{"compound": "a-InGaZnO4 (low density, 4.75 g/cc)", "system": "In atom (bonded to 6 O; 3.32 Å from the defect) at interstitial H (charge -1; as H on metal; nearest metals In at 1.9 Å, Zn at 1.9 Å, In at 2.3 Å, Ga at 3.1 Å and In at 3.3 Å)", "method": "LAK on r2SCAN geometries", "remark": "such values missed their lab check, which had only other elements; a learned potential made the glass; usually not the lowest form at this charge; includes a lasting rearrangement of the glass", "¹¹⁵In quadrupole coupling C_Q (eQV_zz/h) [MHz]": -134}
{"compound": "gas-phase dissociative electron attachment e⁻ + As(vinyl)3 → As(vinyl)2 + C2H3⁻", "method": "CCSD(T)//ωB97X-D3(BJ)", "remark": "not checked against measurements", "thermodynamic threshold energy at 0 K [eV]": 2.24}
{"compound": "aqueous [Sn(HO2)(OH)4(H2O)]⁻", "system": "octahedral, singlet, ligand bound by 1 O, protonated at O; ligand, in any protonation state: peroxide", "method": "B3LYP-D4/C-PCM with no outer waters", "O–H distance for the bond involving the most positive hydrogen atom [Å]": 0.972, "zero-point energy (ZPE) [kJ mol⁻¹]": 243.9, "coordination number of the Sn center": 6}
{"compound": "In-Ga-O in the amorphous phase (In:Ga at. ratio 1:5)", "system": "O atom (bonded to 3 Ga at 1.83 to 1.93 Å), undefected host, quenched structure no. 2", "method": "LAK on r2SCAN geometries", "remark": "such values missed their lab check; a learned potential made the glass", "¹⁷O quadrupolar coupling constant C_Q [MHz]": 4.77}
{"compound": "cubic BAs", "system": "interstitial fluorine, charge state -1", "method": "PBEsol", "fluorine–arsenic distance for the 4 closest arsenic neighbors [Å]": 2.13, "k_stretch(F–As) for the 4 nearest As atoms [eV/Å²]": 3.4, "fluorine–boron distance for the 6 closest boron neighbors [Å]": 2.44, "k_stretch(F–B) for the 6 nearest B atoms [eV/Å²]": 2.4}
{"compound": "Hf_Ni in NiSi2(111) (Si-terminated, site depth 3.8 Å)", "method": "BEEF-vdW on rescaled rev-vdW-DF2 geometries", "remark": "the same calculation in rev-vdW-DF2 missed its lab check on pure metals; a whole plane shifted sideways, so it may depend on the slab's size; metastable, as a structure with a displaced host atom lies lower", "energy to replace one nickel atom with hafnium, using solid hafnium and ferromagnetic solid nickel as reservoirs [eV]": 2.48}
{"compound": "gaseous BrF⁻", "system": "doublet, anion of: bromine monofluoride", "method": "ωB97X-D3(BJ)", "charge on the Br atom from Hirshfeld population analysis (HPA) [e]": -0.50, "charge on the F atom from Hirshfeld population analysis (HPA) [e]": -0.50, "spin population (Hirshfeld) of the bromine atom": 0.61, "spin population (Hirshfeld) of the fluorine atom": 0.39}
{"compound": "pristine W(110) against a methylated amorphous SiO2 model of SiOCH bearing 2.8 Si-CH3 and 1.4 OH groups per nm²", "system": "initial uptake of tricarbonyl(2,3-dimethylbutadiene)ruthenium with no inhibitor, precursor partial pressure 10 Pa", "method": "transition-state theory on r2SCAN+rVV10 (no better than guessing on published processes)", "remark": "this method missed its lab check on sticking probabilities; first steps on ideal surfaces, not a film's selectivity; one patch of a glass that a learned potential made; the slab may have a lower form; this approach missed its lab check on selectivity; uptake on SiOCH may be too low; uptake on W(110) may be too high", "log10 of the uptake rate ratio of W(110) to SiOCH at 150 °C": 13.3}